Cu5Zn8 (space group I-43m), +1% biaxial strain in the (001) plane, other dimensions held by DFT (PBE) (remark: doubtful) => density of states within about 0.4 eV of the Fermi level 0.210 states/eV per atom
trigonal Sb3B5N8 (space group P3m1, trigonal) by DFT (LDA) => density of states within about 0.4 eV of the Fermi level 0.078 states/eV per atom
trigonal NbTi2Mo3N6 (space group P3m1, trigonal), at 5 GPa by DFT (PBEsol) => density of states within about 0.4 eV of the Fermi level 0.509 states/eV per atom
Ti6NbN7 (space group R-3m) by DFT (PBEsol) => density of states within about 0.4 eV of the Fermi level 0.430 states/eV per atom
trigonal AlB2N3 (space group P3m1, trigonal) by rSCAN => density of states within about 0.4 eV of the Fermi level 0.187 states/eV per atom
rhombohedral TaNb3S8 (space group R3m, rhombohedral) by TPSS (remark: doubtful) => density of states within about 0.4 eV of the Fermi level 0.639 states/eV per atom
Ta2NbC3 (space group Ima2) by WC => density of states within about 0.4 eV of the Fermi level 0.578 states/eV per atom
monoclinic Mo7CrN8 (space group Cm, monoclinic), -1.5% biaxial strain in the (001) plane, other dimensions held by DFT (PBE) => density of states within about 0.4 eV of the Fermi level 0.442 states/eV per atom, energy relative to the unstrained cell 9.750 meV/atom, mean in-plane stress, positive in tension -10.96 GPa
monoclinic Sr3Ir2S7 (space group C2/m, monoclinic) by optB88-vdW => density of states within about 0.4 eV of the Fermi level 0.493 states/eV per atom
trigonal Ta2Zr4CN5 (space group P3m1, trigonal) by DFT (PBEsol) => density of states within about 0.4 eV of the Fermi level 0.440 states/eV per atom
cubic Nb2CN (space group Fd-3m, cubic) by DFT (PBE) => density of states within about 0.4 eV of the Fermi level 0.367 states/eV per atom, energy relative to the P4/mmm order -29.89 meV/atom
trigonal AlBN2 (space group P3m1, trigonal) by r2SCAN+D4 (remark: doubtful) => density of states within about 0.4 eV of the Fermi level 0.230 states/eV per atom
hexagonal NbSTe (space group P-6m2, hexagonal), P-6m2 order with 5% unlike pairs by DFT (LDA) (remark: doubtful) => density of states within about 0.4 eV of the Fermi level 0.773 states/eV per atom
Mn2Rh2SbBi3 (space group Pm) by vdW-DF2 => density of states within about 0.4 eV of the Fermi level 0.534 states/eV per atom, largest spin moment on one atom 3.714 μB
trigonal V2Sn3S8Se2 (space group P3m1, trigonal), +1.5% biaxial strain in the (0001) plane by PBE+D3(BJ) => density of states within about 0.4 eV of the Fermi level 0.448 states/eV per atom, spin polarisation near the Fermi level 73.78 %, largest spin moment on one atom 1.298 μB, energy relative to the unstrained cell 3.519 meV/atom, mean in-plane stress, positive in tension 1.738 GPa
trigonal MoWN2 (space group P3m1, trigonal), +1% biaxial strain in the (10-10) plane by DFT (PBEsol) => density of states within about 0.4 eV of the Fermi level 0.467 states/eV per atom